DFT results

[DFT (PBE)] Si₃Ge₂Sn (P3m1, trigonal): ΔH_f = 0.1 eV per atom
[DFT (PBE)] Mn6FePtN2 (P4/mmm) (remark: doubtful): ΔH_f = -0.2 eV per atom